DFT results

Zr4SiGe in Imma was studied in DFT (r2SCAN), where its DOS within ~0.4 eV of EF equals 0.688 states/eV per atom. Within HISS, ZnHfBi in P4/nmm is found to have a volume of 22 A^3/atom.